{"compound": "surface reaction cyclo[C(CH2CH3)(O)CHCHCHCH](a) → CH3CH2C(O)CHCHCHCH(a) on the Mo(110) facet", "method": "rev-vdW-DF2", "remark": "not checked against measurements", "reaction energy with each species adsorbed separately [eV]": -0.41}
{"compound": "amorphous ternary oxide containing indium and gallium in a mole ratio of 3 to 1", "system": "O atom (bonded to 1 In and 2 Ga; 3.54 Å from the defect) at interstitial H (charge +1; as a hydroxyl; nearest metals In at 2.4 Å, Ga at 2.7 Å, In at 2.7 Å, In at 2.8 Å and In at 2.9 Å)", "method": "HSE06 on r²SCAN geometries", "remark": "such values missed their lab check; a learned potential made the glass", "nuclear quadrupole coupling constant C_Q of ¹⁷O [MHz]": 6.29}
{"compound": "CFCl⁻ + Br dissociation channel of electron attachment to an isolated CFClBr molecule", "method": "ωB97M-V//ωB97X-D3(BJ)", "remark": "not checked against measurements", "0 K thermochemical threshold energy [eV]": 0.74}
{"compound": "8-formula-unit anatase TiO2 supercell with 1 Zr substituted for Ti", "system": "(101) film at +2% biaxial strain, space group P1, the ideal anatase cell's axes", "method": "PBEsol on r²SCAN+rVV10 geometries", "remark": "this method missed its lab check", "a-axis high-frequency permittivity ε∞": 6.68, "electronic dielectric constant ε∞ along b": 6.30, "ε∞ along c": 5.93}
{"compound": "reaction FeCl2(CO)3(g) + e⁻ → FeCl2(CO)2(g) + CO⁺(g) + 2e⁻", "method": "ωB97M-V//ωB97X-D3(BJ)", "remark": "not checked against measurements; a ground state's spin is unsure", "0 K thermochemical threshold energy [eV]": 14.38}
{"compound": "aqueous cleavage of the Si-O bond of SiF2-O in the ring SiF2O(SiH2O) (a cluster model of strained SiO2) by water", "system": "extra explicit H2O: 3, medium: pure water, mechanism: associative", "method": "DLPNO-CCSD(T)/CBS//B3LYP-D4 plus ωB97M-V/SMD solvation", "remark": "this method missed its lab check", "relative Gibbs energy of the pre-reactive complex (25 °C, separated reactants as zero) [kJ/mol]": 27.4, "free energy of intermediate 1 (adduct) at 25 °C with respect to the separated reactants [kJ/mol]": -24.3, "free energy of intermediate 2 (an adduct) with respect to the isolated reactants at 25 °C [kJ/mol]": -30.5, "relative free energy of the product complex (PC) at 25 °C, with the sum of the isolated reactants set to zero [kJ/mol]": -110.2}
{"compound": "a 5-layer stack of WSe2 in AbA BcB CaC BcB CbC stacking", "system": "sites lettered from the bottom, anions in capitals", "method": "optB86b-vdW", "remark": "not checked against measurements", "valence band edge Ev relative to the vacuum above the top surface [eV]": -5.030, "CBM energy referenced to the top-surface vacuum level [eV]": -3.956}
{"compound": "Rh", "space_group": "Fm-3m", "system": "Co on Rh's site at the top of the slip by 1/6[11-2] on (111)", "method": "r2SCAN", "QTAIM charge of Co in the site adjacent to the fault plane [e]": 0.49, "dNN(Co), site closest to fault plane [angstrom]": 2.599, "net atomic charge of Co from Bader analysis, far from the fault [e]": 0.49, "Co nearest-neighbour distance far from the fault plane [angstrom]": 2.666, "relaxation volume Ω_rel in the bulk-like region distant from the fault [Å3]": -1.9}
{"compound": "ZnGaInO4", "space_group": "P2/m, no. 10", "system": "Si incorporated on the Ga sublattice next to a Zn-on-Ga antisite defect (SiGa–ZnGa), Ga and Zn ordered in rows, charge +1, spin 1/2, about C1 symmetry, nucleus: Zn with 5 O at 1.95 to 2.17 Å, part of the defect, 2.15 Å from the atom with the most spin", "method": "HSE06", "remark": "the isotropic part lacks core polarization", "isotropic part of the zinc-67 hyperfine coupling [MHz]": -9.70, "axial hyperfine parameter b(⁶⁷Zn) (where A∥ = a + 2b) [MHz]": 0.25}
{"compound": "t-ZrO2:La (P42/nmc) with 6.25% La on the cation sublattice and 1.56% charge-compensating V_O on the O sublattice", "system": "-2% biaxial strain relative to the polar phase's (111) plane, lowest-energy orientation for this phase, one Zr30La2O63 SQS cell", "method": "r²SCAN+rVV10", "mean Born dynamical charge of La [e]": 4.29, "mean Born dynamical charge of Zr [e]": 5.41, "mean Born dynamical charge of O [e]": -2.71}
{"compound": "sphalerite-type AlN with Zr occupying 6.25% of the cation sublattice and compensating vacancies occupying 2.08% of it", "system": "zero stress, one Al44Zr3N48 special quasirandom structure (SQS)", "method": "LDA", "remark": "not checked against measurements", "energy referenced to the wurtzite polymorph [meV per formula unit]": 59.6}
{"compound": "reaction ScCp2* → Sc(Cp)* + (Cp)* on Al/Sc-terminated Al3Sc(111)", "method": "harmonic transition-state theory on r²SCAN+rVV10//rev-vdW-DF2", "remark": "the same calculation in rev-vdW-DF2 missed its lab check on barriers", "200 °C forward rate constant, log10(k/s⁻¹)": 5.9, "300 °C forward rate constant, log10(k/s⁻¹)": 7.2, "400 °C forward rate constant, log10(k/s⁻¹)": 8.1, "lg(k_rev/s⁻¹) at 300 °C, site-normalised, unit coverages": 6.0}
{"compound": "reactant complex of the gas-phase oxidative addition MoCp(CO)(NO) + NH3 → MoH(NH2)Cp(CO)(NO)", "system": "in the singlet electronic state", "method": "ωB97M-V//ωB97X-D3(BJ) (ωB97X-V for some structures)", "remark": "not checked against measurements", "enthalpy relative to the separated reactants at 298 K [kJ/mol]": -139.2}
{"compound": "gaseous dichlorobis(cyclopentadienyl)titanium (TiCp2Cl2)", "system": "Ti atom (bonded to 2 Cl and 10 C), isolated molecule", "method": "r²SCAN on r²SCAN+rVV10 geometries", "Bader atomic charge q(Ti) in the electronic ground state [e]": 1.84, "Bader charge of Ti with the core hole (hole charge included) [e]": 1.53}
{"compound": "an adlayer of PF3 on Ru/Si-terminated CsCl-type RuSi(110)", "system": "0.97 nm² cell", "method": "rev-vdW-DF2", "remark": "not checked against measurements", "adsorption energy per adsorbate averaged over the adlayer, 1.0 per square nanometre, negative if bound [eV]": -1.55, "adsorption energy per adsorbate averaged over the adlayer, 2.1 per square nanometre, negative if bound [eV]": -1.55, "adsorption energy per adsorbate averaged over the adlayer, 3.1 per square nanometre, negative if bound [eV]": -1.54, "adsorption energy per adsorbate averaged over the adlayer, 4.1 per square nanometre, negative if bound [eV]": -1.50, "adsorption energy per adsorbate averaged over the adlayer, 5.1 per square nanometre, negative if bound [eV]": -1.24, "adsorption energy per adsorbate averaged over the adlayer, 6.2 per square nanometre, negative if bound [eV]": -0.90}
{"compound": "SiH3Cl adsorbed on hydroxylated monoclinic HfO2(-111), with 2.3 terminal OH and 2.3 bridging OH per nm²", "system": "coverage 0.76 per nm², reacted: split into SiH3 (on Hf and O) and Cl (on Hf), 1 Si-Cl bond opened", "method": "RPBE-D3//r²SCAN+rVV10", "remark": "not checked against measurements; other products may be lower", "adsorption energy of the reacted state relative to the gas-phase molecule (negative if exothermic) [eV]": -1.26}
{"compound": "La on the Hf sublattice paired with a missing O atom at the 180° ferroelectric domain wall on (010) in polar orthorhombic (Pca2₁) Hf0.5Zr0.5O2", "system": "wall retaining the tetragonal pattern and polar-layer alignment and moving with O kept inside its cation tetrahedron, layer-by-layer cation order along [001], q = +1, defect at reduced coordinates (0, 0, 0) and (0.25, -0.25, 0.25) of the nonpolar parent structure, 3-fold oxygen site, 53 Å² of wall per defect", "method": "r²SCAN+rVV10", "remark": "not checked against measurements", "clean-wall barrier for an equal wall area [eV]": 0.141}
{"compound": "polar o-ZrO2 with 6.25% of the cations replaced by Ti", "system": "(111) film, 0% biaxial strain, Zr30Ti2O64 SQS cell, homogeneous polarization switching with polar and spacer layers interchanged", "method": "r²SCAN+rVV10", "mean anion displacement between the two polarization states, relative to the cations [angstrom]": 0.561, "effective charge per anion over the polarisation reversal path [e]": -1.97}
{"compound": "N dangling bond (backed by three Ga) with added H near the interface of SiO2 on the polar faces of Al0.25Ga0.75N", "system": "1.1 Å into the Al0.25Ga0.75N from its (000-1) nitrogen-face interface with SiO2 (interface 2)", "method": "HISS", "remark": "one site in one model; a lower structure may be missing; not checked against measurements", "passivation reaction energy relative to H2 molecules, with the Fermi level at Al0.25Ga0.75N midgap (negative if exothermic) [eV]": -2.73}
{"compound": "amorphous 2:2:1 indium-gallium-zinc oxide", "system": "Zn atom (neighbours O at 2.02, 2.15, 2.18, 2.19 and 2.29 Å; H at 1.76 Å; nearest metal Ga at 3.05 Å; 1.76 Å from the defect) at interstitial H (charge -1; as H on metal; nearest metals Zn at 1.8 Å, In at 1.8 Å, Ga at 2.5 Å, Ga at 3.1 Å and In at 3.2 Å)", "method": "HSE06 ΔSCF on r²SCAN geometries", "remark": "not checked against measurements; a learned potential made the glass; usually not the lowest form at this charge; without the cell's charged background, about 0.2 eV higher per unit of positive charge", "Zn 2p core-level binding energy shift relative to the Zn average in the defect-free film [eV]": -0.29}
{"compound": "adlayer of atomic Sc on Sc/Si-terminated ScSi(010) (axes c < a < b)", "system": "surface cell area 1.16 nm²", "method": "RPBE//rev-vdW-DF2", "remark": "not checked against measurements; lies above a mixture of thinner and denser layers in rev-vdW-DF2; the program warned about an electronic state", "average formation energy per adsorbate at a coverage of 5.2 nm⁻², relative to bulk Sc [eV]": 0.43, "average formation energy per adsorbate at a coverage of 7.7 nm⁻², relative to bulk Sc [eV]": 0.26}
{"compound": "substrate-free Hf0.5Zr0.5O2 film 6 cation layers thick, cut parallel to the (112) plane of the tetragonal P42/nmc crystal", "system": "clean slab, Hf and Zr on alternating planes, indexed to a 3.6 × 3.6 × 5.2 Å bulk cell", "method": "r²SCAN+rVV10", "remark": "not checked against measurements", "bulk energy of the parent phase with respect to monoclinic P21/c bulk [meV per cation]": 94.9}
{"compound": "amorphous Si2N2O with 1.7 NH2, 3.4 OH and 3.4 NH per nm²", "system": "reaction O-H* + GeCl4 → O-GeCl3* + HCl, 1.18 nm² cell, gas at 10 Pa", "method": "transition-state theory on optB88-vdW//r²SCAN+rVV10", "remark": "r2SCAN+rVV10 missed its lab check on sticking probabilities; includes a surface proton's move; its edge-sharing tetrahedra may be unusually reactive; one patch of a glass that a learned potential made; the slab has a lower form; with estimated vibrations", "common logarithm of the forward reaction rate coefficient (per second, from the adsorbed state) at 250 °C": 6.4}
{"compound": "wurtzite GaN with Zn on 16.7% of the cation sites and Ti on 16.7% of the cation sites", "system": "stress-free, one quasi-random Ga32Zn8Ti8N48 cell", "method": "HSE06", "remark": "this method missed its lab check", "computed bandgap energy (counting any defect levels) [eV]": 2.61}